DFT results

[LAK on r2SCAN geometries] amorphous InGaZnO4, O atom (bonded to 1 Ga and 2 Zn; to 1 Ga and 3 Zn without the defect; 2.81 Å from the defect) at an O vacancy holding two H (charge 0; as two H on metals; the missing O was bonded to 3 In and 1 Zn; nearest metals In at 2.1 Å, In at 2.3 Å, Zn at 2.3 Å, In at 2.4 Å and Zn at 2.9 Å) (remark: such values missed their lab check; a learned potential made the glass; includes a lasting rearrangement of the glass): quadrupole coupling C_Q of ¹⁷O = 3.94 MHz